Task: estimate the r²SCAN+rVV10 result for a free-standing Hf0.5Zr0.5O2 slab (parent phase: tetragonal P42/nmc, orientation: (110), cation layers: 6) (indexed on a 3.6 × 3.6 × 5.2 Å cell, Hf and Zr in alternate planes, at +1.5% biaxial strain, bare, held to its symmetry) (remark: not checked against measurements; keeps its phase only while its symmetry is held).
Answer: ⟨M–O⟩ bond length of 2-coordinated surface O atoms 2.06 angstrom, ⟨q_Bader⟩ of surface O_2c -1.27 e, ⟨M–O⟩ bond length of 4-coordinated surface O atoms 2.26 angstrom and ⟨q_Bader⟩ of surface O_4c -1.35 e

Task: estimate the r²SCAN+rVV10 result for a free-standing rhombohedral (R3) HfO2(111) slab with 5 cation layers (indexed on a 5.1 × 5.1 × 5.1 Å cell, with 1 × (OH⁻ added on the positive face and H⁺ added on the negative face) per 44 Å² cell, faces named by its polarization as cut) (remark: not checked against measurements; the film left that phase as it relaxed, and what it became depends on the search).
Answer: avg. O bond length (O CN = 2, positive polar face) 2.01 angstrom, average q_Bader of O bound to 2 cations (P+ face) -1.28 e, avg. O bond length (O CN = 3, positive polar face) 2.15 angstrom, average q_Bader of O bound to 3 cations (P+ face) -1.32 e, avg. O bond length (O CN = 4, positive polar face) 2.17 angstrom and average q_Bader of O bound to 4 cations (P+ face) -1.34 e

Q: What does r²SCAN+rVV10 give for a free-standing (100) slab of nonpolar orthorhombic (Pbcn) ZrO2 with 5 cation layers (clean slab, indexed to a 5.0 × 5.6 × 5.2 Å bulk cell) (remark: not checked against measurements; the Pbcn crystal isn't quite a minimum; it may have no barrier to the lower form; only metastable)?
A: The ⟨M–O⟩ bond length of 2-coordinated surface O atoms is 1.98 angstrom, the ⟨q_Bader⟩ of surface O_2c is -1.20 e, the ⟨M–O⟩ bond length of 3-coordinated surface O atoms is 2.21 angstrom and the ⟨q_Bader⟩ of surface O_3c is -1.39 e.